Calculated properties

crystal, system, functional, remark, result
"In-Ga-Zn oxide (amorphous, 2:3:1 metal atomic ratio)", "Ga atom (bonded to 5 O; 2.88 Å from the defect) at an O vacancy holding two H (charge +2; as one H on metal and a hydroxyl; the missing O was bonded to 1 In and 2 Ga; nearest metals Ga at 1.8 Å, In at 2.2 Å, Ga at 2.5 Å, Ga at 3.4 Å and Ga at 3.8 Å)", r2SCAN, such values missed their lab check; a learned potential made the glass, C_Q (e²qQ/h) of ⁷¹Ga 8.6 MHz; asymmetry parameter η of the electric field gradient tensor 0.82
the reaction AlFI2* → AlFI* + I* on Al-terminated Ni2Al3(10-11), -, harmonic transition-state theory on rev-vdW-DF2, this method missed its lab check on barriers, "log10 of the rate constant of the forward reaction in s⁻¹ at 200 °C 8.6; log10 of the rate constant of the forward reaction in s⁻¹ at 300 °C 9.2; log10 of the rate constant of the forward reaction in s⁻¹ at 400 °C 9.7; log10 of the reverse rate constant in s⁻¹ at 300 °C, per site at unit coverages 8.3; log10 of the fraction of gas-phase collisions with the surface that lead to reaction at 300 °C 0.0"
GaAs(110) + 3.0 H/nm² (adsorbed on the bare surface), surface area of 1.35 nm² per cell, r²SCAN+rVV10, -, "mean Bader charge before modification of surface As bonded to 1 H of the added atoms -0.63 e; q_As from Bader analysis, averaged over surface As with 1 bonded added H, after modification -0.31 e; mean As–Ga back-bond length before modification, for back bonds that stay intact, surface As bonded to 1 of the added H 2.435 Å; post-modification average As–Ga back-bond distance (unbroken bonds) at surface As sites with 1 added H 2.462 Å"
"thermal ALD of NiSi on Ni/Si-terminated NiSi(010) (axes b < a < c) from NiCl2, then SiH2Cl2", "doses: 10 Pa for 2 s then 100 Pa for 10 s, with 5 s purges", a mean-field microkinetic model on rev-vdW-DF2 (worse than guessing on published processes), "this model missed its lab check; growth may be false or begin too cold, as the functionals may put it too far downhill; growth from the precursor alone may be false; some by-products' volatility is assumed; saturation is unsure, as dense layers rebuild the surface; self-limited growth, off the film's composition; the amount may depend on the film's assumed reach", net growth per cycle (GPC) of Ni at 300 °C 29 atoms/nm²; net growth per cycle (GPC) of Si at 300 °C 42 atoms/nm²
amorphous In-Zn-O with In:Zn = 1:1, "O atom (bonded to 2 In and 2 Zn; 3.27 Å from the defect) (the lower in shift of 2 such) at an O vacancy with one H 4.2 Å away (charge +1; as H on metal; the missing O was bonded to 3 In and 1 Zn; the metals nearest to the vacant site are In at 2.0 Å, In at 2.3 Å, In at 2.5 Å, Zn at 2.6 Å and Zn at 2.6 Å)", r2SCAN, "not checked against measurements; a learned potential made the glass; without the cell's charged background, about 0.2 eV higher per unit of positive charge; with the core hole its sign may differ", "initial-state chemical shift of the O 1s binding energy from its mean in the defect-free film -0.14 eV; initial-state contribution to the O 1s binding energy shift, referenced to the same atom with no defect present -0.07 eV"
second intermediate in the aqueous cleavage of the Si-O bond of Si(OH)3-OAs(OH)2 (a cluster model of arsenic-doped oxide) by HF with HCl, "3 further explicit waters, etchant at 1 mol/L, its parts already together, associative path; at this point: adduct", B3LYP-D4/C-PCM, -, Si(central)–O(leaving) bond length 1.733 Å; interatomic distance between Si and F in the new bond 1.691 Å; new bond–leaving group bond angle 90 °
4H-silicon carbide, "complex formed by a vanadium dopant on a Si site and a C-on-Si antisite, 4H polytype, charge -1, spin 1, on the quasi-cubic site of Si and the quasi-cubic site of Si, about C1 symmetry, nucleus: Si with 4 C at 1.83 to 1.90 Å, 3.11 Å from the atom with the most spin", HSE06, the isotropic part lacks core polarization, isotropic hyperfine interaction with the ²⁹Si nucleus -15.3 MHz; silicon-29 dipolar hyperfine coupling constant (A∥ − A_iso)/2 -0.87 MHz
"bare cubic TaN(100), distorted", "surface Ta atom (bonded to 5 N, and to N of the adsorbate; 0.7 Å below the adsorbate-free surface's top heavy atom) beside intact adsorbed trisilylamine, coverage 0.65 per nm²", PBEsol ΔSCF on r²SCAN+rVV10 geometries, "its lab check passed, but had no case like this; the thin slab distorts; the surface is metastable, as it has a lower form; the slab is probably too thin, so it may be 0.4 eV off; its calibration, in a metal, may not carry over; at best metastable, as a reacted form is lower; a bond of the surface opens", "Ta 4f7/2 BE (vs. E_F, one-point calibration to experiment) 23.62 eV"
Si dangling bond (three C back bonds) near the interface of SiO₂ with the polar faces of 4H-SiC, "0.8 Å into the 4H-SiC from interface 1, the Si face, (0001), of 4H-SiC against SiO2, total charge 0, reaction: Si• + HF → Si-F + H", HISS, one path at one site in one model; not checked against measurements, reaction energy at infinite separation of reactants and products -0.07 eV
"Pca2₁ Hf₀.₅Zr₀.₅O₂ with 3.12% Zn on cation sites, compensated by vacancies on 1.56% of O sites", "(001) thin film, +2% epitaxial strain, one Zr₁₆Hf₁₅ZnO₆₃ SQS supercell, lowest unconstrained path found for ferroelectric switching of 32 f.u.", LDA, not checked against measurements; the path passes a structure below both polar states; its saddle is one of uniform reversal, barrier height for polarization switching 22.7 meV per formula unit
one F atom replacing one O atom in amorphous Ga-Zn oxide (Ga:Zn atomic ratio 1:2), avg. over sites, DD-PBE0, a learned potential made the glass; not checked against measurements; a lower hop is often missed; one hop doesn't show how mobile it is; the sites that gave a value needn't be typical, "minimum single-hop activation energy for F migration, q = +1 1.77 eV"
gas-phase ion-pair formation e⁻ + Se(OH)(OtBu) → Se(OtBu)⁺ + OH⁻ + e⁻, -, PBE0-D3(BJ)//ωB97X-D3(BJ), not checked against measurements, thermodynamic energy threshold E_thr at 0 K 9.35 eV